fcc Al(110) with a fluorite CaF2(110) overlayer | r2SCAN+rVV10 (remark: this method missed its lab check) | film's static dielectric constant along the surface normal 6.96
cubic NiAl(110) with a perovskite LaLuO3(100) overlayer | r2SCAN+rVV10 (remark: this method missed its lab check) | film's static dielectric constant along the surface normal 25.6
Fd-3m ZnGa2O4(110) on Pm-3m NiAl(110) | r2SCAN+rVV10 (remark: this method missed its lab check) | film's static dielectric constant along the surface normal 10.5
fcc Ag(100) with a tetragonal LaOBr(001) overlayer | r2SCAN+rVV10 (remark: this method missed its lab check) | film's static dielectric constant along the surface normal 11.1